Simulation summary

Calculations on LuBi2O4I [P4/mmm] with r²SCAN + SOC yield an undoped Seebeck coefficient at 900 K in the density-of-states scattering model of -740 μV/K.
With r²SCAN + SOC, we obtain for DyCuOSe [P4/nmm] an undoped Seebeck coefficient at 900 K in the density-of-states scattering model of -914 μV/K.
Calculations on TlCu3Se2 [C2/m] with r²SCAN + SOC (remark: The undoped crystal's own electrons and holes change the coefficient by 10 μV/K or more up to 10¹⁹ per cm³ at 300 K, up to 10²⁰ at 600 K and up to 10²⁰ at 900 K, and the second set's often at heavier doping and lower temperature too. Those values, of which some even have their sign reversed, hang on the gap, and on giving electrons and holes the same relaxation time. r2SCAN usually makes a gap too narrow. HSE06 gives these bands a gap of 0.62 eV) yield an undoped Seebeck coefficient at room temperature in the density-of-states scattering model of -198 μV/K, an undoped Seebeck coefficient at 600 K in the density-of-states scattering model of -136 μV/K and an undoped Seebeck coefficient at 900 K in the density-of-states scattering model of -112 μV/K.
Calculations on Ru2NbAl [Fm-3m] with r²SCAN + SOC (remark: The undoped crystal's own electrons and holes change the coefficient by 10 μV/K or more up to 10²⁰ per cm³ at 300 K, up to 10²⁰ at 600 K and up to 10²⁰ at 900 K, and the second set's often at heavier doping and lower temperature too. Those values hang on the overlap, and on giving electrons and holes the same relaxation time. HSE06 gives these bands a gap of 0.19 eV) yield an undoped Seebeck coefficient at room temperature in the density-of-states scattering model of -6 μV/K, an undoped Seebeck coefficient at 600 K in the density-of-states scattering model of -13 μV/K and an undoped Seebeck coefficient at 900 K in the density-of-states scattering model of -18 μV/K.